{"compound": "orthorhombic Be3Se2Te", "space_group": "Cmc2_1, #36", "system": "bands: hse06, direction: fastest, kelvin: 300, field: 100, length: 50, height: 0.01", "method": "ensemble Monte Carlo (on r2SCAN's valleys corrected by HSE06, with an input set by hand)", "remark": "with an input chosen by hand", "maximum drift velocity of electrons [10⁷ cm/s]": 1.37, "field at which electrons reach 90% of their maximum velocity [kV/cm]": 220, "drift velocity of electrons at 100 kV/cm [10⁷ cm/s]": 0.97, "mean energy of electrons at 100 kV/cm [eV]": 0.073, "mean velocity of electrons over their first 50 nm at 100 kV/cm [10⁷ cm/s]": 0.94, "electron mobility along the field by Monte Carlo [cm²/(V s)]": 260}